Calculated properties

ZrGeSi [C2/c, no. 15] ([001] axis strained uniaxially by -2.4%) was studied in DFT (PBEsol), where its density of states within about 0.2 eV of the Fermi energy equals 0.316 states/eV per atom, its strain energy E_s equals 9.182 meV atom⁻¹ and its uniaxial normal stress (compression negative) equals -7.234 GPa.
Within LDA (VWN), RuW₂ [P3̄m1, no. 164] is found to have a density of states within about 0.2 eV of the Fermi energy of 1.299 states/eV per atom and a ⟨v_F⟩ of 4.061 10⁵ m/s.
MgCdS2 [P3m1] (on the lattice of MgCdSe2) was studied in DFT (r2SCAN), where its calculated band gap equals 2.0 eV.
Within MACE-MPA-0 (machine-learned potential), GaNiPtMn [F4̄3m, no. 216] is found to have a cell volume per atom of 14 A^3/atom.